Computed values

At the ωB97M-V/SMD//B3LYP-D4 level, the aqueous oxidation of the Si-Si bond of SiH(OH)-SiH2 in the ring SiH(OH)(SiH2)5 (a cluster model of amorphous silicon) by H2O2 (3 further explicit waters, etchant at 1 mol/L, multistep oxidation) (remark: this method missed its lab check; the change with temperature is unreliable) shows a free energy of activation ΔG_act (80 °C, max. rise from reactants or any prior minimum) of 100.8 kJ mol⁻¹ and a common logarithm of the transition-state theory (TST) rate per bond per second in 1 molar etchant at 80 °C of -2.0.
According to HSE06 ΔSCF on r²SCAN+rVV10 geometries, a C atom (in C9H17N2Zr; bonded to H, 2 C and Zr; one of 5 alike) of the adsorbed product of the step O-H* + ZrCp(NMe2)3 → O-Zr(C5H5)(NMe2)2* + HNMe2 on hydroxylated monoclinic (-111) HfO2 with surface densities of 2.3 × 10¹⁴ cm⁻² terminal OH, 2.3 × 10¹⁴ cm⁻² bridging OH and 2.3 × 10¹⁴ cm⁻² H2O (adsorbed at an areal density of 0.76/nm²) (remark: not checked against measurements; the product may have lower forms) has a core-level C 1s binding-energy shift relative to C bonded to H, 2 C and Zr in gaseous ZrCp(NMe2)3 of -0.49 eV.
At the r²SCAN level, a Ga atom (neighbours O at 1.80, 1.85, 1.88 and 1.93 Å; nearest metal Ga at 2.76 Å; 2.39 Å from the defect) at an O vacancy (charge +2; the missing O was bonded to 2 Ga and 1 Zn; nearest metals Ga at 2.0 Å, Ga at 2.4 Å, Zn at 2.9 Å, Ga at 3.0 Å and Zn at 3.7 Å) in amorphous ternary oxide containing gallium and zinc in a mole ratio of 2 to 1 (remark: not checked against measurements; a learned potential made the glass; includes a lasting rearrangement of the glass; without the cell's charged background, about 0.2 eV higher per unit of positive charge; with the core hole its sign may differ) shows an initial-state ΔBE(Ga 1s) vs. the Ga mean in the defect-free film of 0.66 eV and an initial-state contribution to the Ga 1s binding energy shift, referenced to the same atom with no defect present of 0.63 eV.
At the r²SCAN+rVV10 level, an isolated slab with 8 metal-atom layers built from bulk ferroelectric Pca21 Hf0.5Zr0.5O2 in the (101) orientation (c-axis polarization, alternating hafnium and zirconium planes, HCl uptake of 3 per 37 Å² per side) (remark: not checked against measurements; includes the effect of the field from its faces' net charge; it may have no barrier to the lower form; only metastable) shows an excess stress per surface in the direction of the 5.04 Å cell edge (positive values tensile) of -2.66 N/m, an excess in-plane normal force per unit width per face perpendicular to the 5.04 Å cell edge (positive in tension) of -1.55 N/m and an excess shear stress abs(σ_12) per slab surface (axis 1 along the 5.04 Å lattice vector) of 0.97 N/m.
At the r²SCAN with half a core hole level, an O atom (neighbours Ga at 1.82 Å (which has 4 O), Ga at 1.89 Å (4 O), Ga at 2.12 Å (5 O); 2.59 Å from the defect) at an O vacancy (charge 0; the missing O was bonded to 3 Ga; nearest metals Ga at 1.4 Å, Ga at 1.7 Å, Ga at 2.1 Å, Ga at 3.1 Å and Ga at 3.6 Å) in amorphous In-Ga oxide (In:Ga = 1:5) (1 eV broadening, energy scale calibrated to ZnO's measured peak) (remark: not checked against measurements; a learned potential made the glass) shows an O K-edge σ_abs at peak 1 of 3 of 0.47 Mb, a X-ray absorption cross-section σ at the 2nd of 3 O K-edge peaks of 1.07 Mb and an O K-edge absorption cross section at the 3rd of 3 peaks of 0.89 Mb.
According to r²SCAN+rVV10, the band of the symmetric As-H stretch of AsH2 bonded to Si (one mode per cell) at the reacting site after the step AsH3(g) → AsH2* + H* (at the two atoms of one dimer (bare Si and bare Si)) on clean 2×1-reconstructed Si0.25Ge0.75(001) surface (slab model with a cell area of 2.5 nm²) (remark: the product may have lower forms) has an average length of the stretching bonds of 1.525 angstrom and a bond-parallel Cartesian force constant k_∥ between the two bonded atoms of 16.4 eV/Å².
According to r²SCAN on r²SCAN+rVV10 geometries, a Si atom (in C2H6ClSi; bonded to 2 C and Cl, and to O of the surface) of reacted SiMe2Cl2 (split into C2H6ClSi (on O and Zr) and Cl (on Zr)) on bare, unpassivated (-111) surface of the monoclinic polymorph of ZrO2 (adsorbed at an areal density of 0.75/nm²) (remark: other products may be lower) has a Si Bader charge (ground state) of 2.90 e, a Si Bader charge (core-hole state, incl. hole charge) of 2.24 e and a Bader electrons gained by the adsorbate upon core-hole creation (overestimates the charge transfer) of 0.29.
At the GGA-PBEsol level, one W adatom on pseudomorphic 2 ML W/Ta(110) (remark: the same calculation in r2SCAN+rVV10 missed its lab check on metal adatoms; the added element's arrangement is assumed) shows a ΔE_ads from the free atom (negative = exothermic) of -7.535 eV.
At the r²SCAN with semicore states level, an O atom (bonded to 1 In, 2 Ga and 1 Zn at 1.86 to 2.32 Å) in amorphous phase of In-Ga-Zn-O with 3:2:1 cation stoichiometry (pristine, quenched model 5) (remark: such values missed their lab check; a learned potential made the glass) shows a ¹⁷O quadrupolar coupling constant C_Q of -3.22 MHz.
According to r²SCAN+rVV10, the etch step (*NH)SiF(CH3)2 + HCl(g) → *NH2 + SiClF(CH3)2(g) (HCl breaking the last Si-N back bond) on (101) surface of α-cristobalite SiO2 with a single-silanol density of 4.9 nm⁻² (lateral cell size: 1.63 nm²) (remark: the saddle covers only a later part of the step) has a zero-point vibrational energy (ZPVE) correction to the barrier height from the adsorbed state of 0.03 eV and a vibrational zero-point correction to the saddle-point energy relative to the infinitely separated reactants of 0.17 eV.
At the r²SCAN on HSE06 geometries level, the Cd–Mn complex (Cd_Ga–Mn_Ga) in wurtzite GaN (P63mc) (charge 0, spin 3/2, about Cs symmetry, nucleus: Ga with 4 N at 1.89 to 2.01 Å, 3.24 Å from the atom with the most spin, mean of 2 alike) shows a ⁶⁹Ga nuclear quadrupole coupling eQV_zz/h of 16.6 MHz and a spin-up minus spin-down electron count in the atom's Voronoi cell of 0.011 electrons.
At the transition-state theory with Eckart tunneling on PBE0-D3(BJ)//ωB97X-D3(BJ) level, the protolytic elimination of CH3OH from Hf(CH3O)4 + PH3 to form Hf(CH3O)3(PH2) in the gas phase (remark: the same calculation in ωB97M-V missed its lab check on rates) shows a log10 of the bimolecular rate constant in cm³/(molecule·s) at 100 °C (high-pressure limit) of -26.1, a log10 of the bimolecular rate constant in cm³/(molecule·s) at 200 °C (high-pressure limit) of -23.2, a log10 of the bimolecular rate constant in cm³/(molecule·s) at 300 °C (high-pressure limit) of -21.3 and a log10 of the bimolecular rate constant in cm³/(molecule·s) at 400 °C (high-pressure limit) of -19.9.
According to r²SCAN, substitutional Si solute on the Pt site at a coherent (111) twin boundary in Pt (Fm-3m) (remark: this method missed its lab check; a lower structure may be missing) has a Δγ per 1% of sites (dilute random solution estimate) of -1.6 mJ/m².
According to HSE06 ΔSCF on r²SCAN geometries, an In atom (with a share of the trapped electrons; neighbours O at 2.10, 2.10, 2.21, 2.32 and 2.33 Å; nearest metal In at 2.89 Å; 2.29 Å from the defect) at an O vacancy (charge 0; the missing O was bonded to 3 In and 1 Zn; nearest metals In at 1.8 Å, Zn at 2.1 Å, In at 2.3 Å, In at 2.3 Å and Ga at 3.3 Å) in amorphous In-Ga-Zn oxide (In:Ga:Zn = 2:1:1) (remark: not checked against measurements; a learned potential made the glass) has a ΔBE(In 3d) relative to the In mean in the defect-free film of -0.30 eV.
At the r²SCAN level, an O atom (bonded to 3 Ga; 2.37 Å from the defect) at interstitial H (charge +1; as a hydroxyl; nearest metals Ga at 2.4 Å, Ga at 2.5 Å, Ga at 2.9 Å, Ga at 3.0 Å and Ga at 3.0 Å) in amorphous ternary oxide containing gallium and zinc in a mole ratio of 5 to 1 (remark: not checked against measurements; a learned potential made the glass; without the cell's charged background, about 0.2 eV higher per unit of positive charge; with the core hole its sign may differ) shows an initial-state ΔBE(O 1s) vs. the O mean in the defect-free film of 0.06 eV and an initial-state contribution to the O 1s binding energy shift, referenced to the same atom with no defect present of 0.64 eV.
At the r²SCAN level, Mg at the coincidence interface of Mo(110) with Ti(0001) (one solute atom per 1.05 nm², matched at 15:14 surface cells, rotated by 0.4°, Ti strained by 1.4% and -0.6%) (remark: this method missed its lab check; an idealized interface, with no sites tried inside the Ti; the partner has distorted; a lower, rearranged form isn't counted; the host has moments that may be an artifact) shows a Rice-Wang ΔW_sep per solute, solute retained on the cleaved Ti surface (< 0 embrittling) of -1.20 eV and a change in the Griffith work of interfacial separation due to the solute (solute on the Ti fracture surface) of -0.18 J m⁻².
At the r²SCAN level, an O atom (bonded to 2 In and 1 Zn; 3.97 Å from the defect) at an O vacancy holding one H (charge +1; as H on metal; the missing O was bonded to 1 In, 1 Ga and 1 Zn; nearest metals Zn at 1.9 Å, In at 2.2 Å, In at 3.0 Å, Zn at 3.1 Å and Zn at 3.1 Å) in amorphous In-Ga-Zn oxide (In:Ga:Zn = 2:1:3) (remark: not checked against measurements; a learned potential made the glass; includes a lasting rearrangement of the glass; without the cell's charged background, about 0.2 eV higher per unit of positive charge; with the core hole its sign may differ) shows an initial-state ΔBE(O 1s) vs. the O mean in the defect-free film of -0.15 eV and an initial-state contribution to the O 1s binding energy shift, referenced to the same atom with no defect present of 0.13 eV.
According to r²SCAN+rVV10, the etch step (*N)2(*NH)Si(CF3) + HF(g) + H2O(g) → (*N)2SiF(CF3) + *NH2 + H2O(g) (HF breaking the Si-N back bond (to *NH), with H2O as the proton's relay) on β-Si3N4(0001) with NH2 and NH coverages of 6.0 and 6.0 nm⁻² (lateral cell size: 1.50 nm²) (remark: this method missed its lab check on barriers; a lower path may exist; a proton is already shared or passed in the adsorbed state; the path runs on past a lower adduct) has an activation barrier relative to the adsorbed reactants of 2.27 eV and an overall activation barrier including desorption (largest uphill energy difference from any state to a later one) of 2.68 eV.
According to r²SCAN, a Ga atom (bonded to 4 O; 2.84 Å from the defect) at interstitial H (charge -1; as a hydroxyl; nearest metals Ga at 2.4 Å, Ga at 2.6 Å, Ga at 2.8 Å, Ga at 2.8 Å and Ga at 2.9 Å) in amorphous Ga2O3 (remark: such values missed their lab check; a learned potential made the glass; metals trap two of the electrons; the sign means little, as η is near 1) has a C_Q(⁷¹Ga) of 18.5 MHz and an EFG tensor asymmetry of 0.90.
According to B2GP-PLYP-D3(BJ)//ωB97X-D3(BJ), the gas-phase dissociation Sc(OH)(OEt)2 → Sc(OEt)2 + OH (remark: not checked against measurements) has a bond dissociation energy at 0 K of 5.41 eV.
At the RPBE//rev-vdW-DF2 level, the reaction HCOOH* → HCO* + OH* on Mo(110) precovered with 1.1 PhMe per nm² (1.75 nm² cell) (remark: the clean surface's cell may differ in width) shows an E_TS(covered) − E_TS(clean), both relative to the gas phase of 0.19 eV.
According to r²SCAN, interstitial H at the Cd core of the 30° Shockley partial in CdTe (F-43m) (Burgers vector 1/6⟨112⟩, line along ⟨110⟩, glide plane (111), core structure: glide set, unreconstructed, one defect per 18.5 Å of line) has a nearest-neighbor distance of H at the dislocation core, charge state -1 of 1.83 angstrom, a net atomic charge of H at the dislocation core from Löwdin population analysis, charge state -1 of -0.62 e, a distance r from the core center, most stable site, charge state -1 of 0.1 angstrom and an excess Voronoi volume, in the undecorated dislocation core, of the lowest-energy site for defect charge -1 of 5.6 %.
According to r²SCAN, an O atom (neighbours In at 2.11 Å (which has 6 O), In at 2.13 Å (6 O), In at 2.20 Å (5 O), In at 2.35 Å (6 O); 2.3 Å from the defect) at an O vacancy (charge +2; the missing O was bonded to 4 In; nearest metals In at 2.1 Å, In at 2.3 Å, In at 2.6 Å, In at 2.7 Å and In at 3.3 Å) in amorphous In2O3 (remark: not checked against measurements; a learned potential made the glass; without the cell's charged background, about 0.2 eV higher per unit of positive charge; with the core hole its sign may differ) has an initial-state ΔBE(O 1s) vs. the O mean in the defect-free film of 0.38 eV and an initial-state contribution to the O 1s binding energy shift, referenced to the same atom with no defect present of 0.66 eV.
At the r²SCAN+rVV10 level, antipolar orthorhombic (Pbca) Hf0.5Zr0.5O2 with Sr on 3.12% of the cation sites and compensating vacancies on 1.56% of the O sites (clamped to the polar phase's (111) plane at -1% biaxial strain, in its own lowest orientation, one quasi-random Zr16Hf15SrO63 cell) shows an effective CN of Sr of 6.2, a d_mean(Sr), bond length of 2.446 angstrom, an effective CN of Hf of 6.7, a d_mean(Hf), bond length of 2.123 angstrom, an effective CN of Zr of 6.7 and a d_mean(Zr), bond length of 2.142 angstrom.
At the ωB97M-V//ωB97X-D3(BJ) level, the gas-phase dissociation Te(NH2)(NEt2) → Te(NH2) + NEt2 (remark: not checked against measurements) shows a bond dissociation energy at 0 K of 1.78 eV.
At the rev-vdW-DF2//r²SCAN+rVV10 level, OH adsorbed on fluorinated α-Al2O3(0001) with 5.1 terminal F and 5.1 bridging F per nm² (0.73 intact molecules per nm²) (remark: not checked against measurements) shows a binding energy to the surface (negative if bound) of -1.08 eV.
At the TASK on r²SCAN+rVV10 geometries level, 2H-WS2 (P63/mmc) with 6.25% of the S atoms replaced by F (2.3×10²¹ cm⁻³) (bulk, supercell with neutral dopants, fixed undoped r2SCAN+rVV10 lattice, Wyckoff site symmetry m, spin-orbit coupling omitted) (remark: not checked against measurements; another form is close in energy, and other methods may prefer it) shows a total spin moment per impurity of 1 μ_B, an on-site magnetic moment of fluorine of 0.04 μ_B and a spin magnetic moment on the atoms coordinating F of 0.87 μ_B.
According to r²SCAN, an In atom (with a share of the trapped electrons; neighbours O at 2.12, 2.23, 2.36 and 2.39 Å; nearest metal Zn at 2.63 Å; 1.79 Å from the defect) at an O vacancy with one H 4.1 Å away (charge -1; as H on metal; the missing O was bonded to 2 In and 2 Zn; the metals nearest to the vacant site are Zn at 1.6 Å, In at 1.8 Å, In at 2.5 Å, In at 3.1 Å and Zn at 3.3 Å) in amorphous ternary oxide containing indium and zinc in a mole ratio of 1 to 1 (remark: not checked against measurements; a learned potential made the glass; metals trap two of the electrons, and in HSE06 such forms are almost never as stable as charge +1; without the cell's charged background, about 0.2 eV higher per unit of positive charge; with the core hole its sign may differ) has an initial-state ΔBE(In 1s) vs. the In mean in the defect-free film of 0.48 eV and an initial-state contribution to the In 1s binding energy shift, referenced to the same atom with no defect present of 0.35 eV.
According to RPBE ΔSCF on r²SCAN+rVV10 geometries, a P atom (bonded to 3 Si and Co of the surface) of reacted PCl3 (split into P (on Co and Si), 2 × Cl (on Si) and Cl (on Co and Si)) on bare CoSi2(111), ending in a Si-Co-Si trilayer (coverage 0.91 per nm²) (remark: not checked against measurements; other products may be lower) has a work-function-corrected P 2p3/2 binding energy shift vs. P with 3 bonded Cl neighbours in PCl3 vapour (Φ of the adsorbate-free surface added) of -5.26 eV.
At the PBEsol on r²SCAN geometries level, Rh on N's site in MoN (Pnma) (remark: not checked against measurements; the perfect host can distort, which makes this less sure) shows a Rh impurity formation energy, referenced to bulk Rh and N2 of 5.98 eV.
At the transition-state theory with Eckart tunneling on r²SCAN-D4//ωB97X-D3(BJ) level, the gas-phase abstraction SiCl(CH3)3 + GeH3 → Si(CH3)3 + GeH3Cl shows a log10 of the bimolecular rate constant in cm³/(molecule·s) at 100 °C (high-pressure limit) of -28.1, a log10 of the bimolecular rate constant in cm³/(molecule·s) at 200 °C (high-pressure limit) of -25.0, a log10 of the bimolecular rate constant in cm³/(molecule·s) at 300 °C (high-pressure limit) of -22.9 and a log10 of the bimolecular rate constant in cm³/(molecule·s) at 400 °C (high-pressure limit) of -21.5.
According to HISS, the copper interstitial (Cu_i) in the vicinity of the Si(001)–SiO2 interface (structural model 2) (2.7 Å into the Si from interface 1, bonded to 1 O + 6 Si at charge +1, bonded to 1 O + 1 Si at charge -1) (remark: one site in one model; a metastable level in HSE06; includes a wider rearrangement of the stack; its depth differs with its charge) has a (0/-1) charge transition level above the Si VBM of 0.82 eV.